r2SCAN+U and HSE06 run on AlVMoO6 (P42nm) finished: clamped-ion dielectric permittivity ε(∞) = 6.14, ionic contribution to the dielectric constant = 48.6, index of refraction = 2.48, birefringence δ = 0.090, normal-incidence reflectivity from ε_∞ = 0.180, electronic polarisability = 13.5 Å³ per formula unit